## CdTe/Cd0.75Mg0.25Te on CdTe(001)
HSE06 + SOC results
conduction band offset ΔEc (positive if lower in CdTe): 0.225 eV
valence band offset ΔEv (positive if lower in Cd0.75Mg0.25Te): 0.152 eV
theoretical bandgap of CdTe: 1.27 eV
theoretical bandgap of Cd0.75Mg0.25Te: 1.64 eV

## R-3c InF3(01-12) on R-3 CaSnF6(01-12)
r2SCAN+rVV10 results
W_sep: 1.24 J/m2
shortest nearest-neighbour distance across the interface: 2.13 angstrom
interface dipole potential: -0.561 eV

## NdN (100) [Fm-3m]/LaN (100) [Fm-3m]
r2SCAN+rVV10 results
W_sep: 1.90 J/m2
shortest nearest-neighbour distance across the interface: 2.57 angstrom
interface dipole potential: 0.373 eV

## CaF2 (110) [Fm-3m] on SnO2 (100) [P42/mnm], fit 3
r2SCAN+rVV10 with HSE06 band edges results
valence band offset ΔEv (positive if lower in SnO2): -1.24 eV
conduction band offset ΔEc (positive if lower in SnO2): 5.40 eV